DFT results

Formula & Space group & Functional & Result \\
\hline
Hg3BeTe4 & I-42m & r2SCAN+rVV10 & DOS effective mass m$_d$* of the conduction band 0.047 m0; effective density of states in the conduction band at room temperature 2.6e+17 cm⁻³; energy separation to the next conduction band 1.16 eV; m$_h$ 0.43 m0; m*$_{DOS}$,h 0.84 m0; VB effective density of states at room temperature 1.9e+19 cm⁻³ \\
Rb$_2$W$_2$O$_3$(O$_2$)$_4$·3H$_2$O & #2 & r2SCAN & DOS effective mass m$_d$* of the conduction band 22 m0; effective density of states in the conduction band at room temperature 2.6e+21 cm⁻³; energy separation to the next conduction band 0.00 eV; m*$_{DOS}$,h 20 m0; VB effective density of states at room temperature 2.3e+21 cm⁻³; splitting of the top two valence bands 0.16 eV \\